DFT results

Calculations on monoclinic CsKAuF6 (Cm, #8) with DFT-r2SCAN yield an absolute value of the nuclear quadrupole coupling constant of potassium of 0.748 MHz and a K NQR frequency ν_NQR (highest line) of 0.423 MHz.